PBEsol run on BiAcK₂S₄ (P2/m), on the lattice of K2AcBiSe4 finished: computed electronic band gap = 1.80 eV